DFT results

Q: What does DFT-PBEsol give for Zn on a lattice site (Zn_Ni) in nickel (Ni) (space group No. 225) (on 1 of 27 sublattice sites) (remark: doubtful)?
A: The cell spin magnetic moment is 15.45 μ_B.